Calculated properties

When Ir-193 Mossbauer data on IrTe12V5 (Cm, no. 8) is calculated with r2SCAN+rVV10, the isomer shift against Ir metal (Ir) is -0.79 mm/s.
We ran r2SCAN on calcium dioxide (CaO2) (Pna2_1, no. 33) and found that its mean Bader charge (Ca) is 1.60 e and its mean Bader charge (O) is -0.80 e.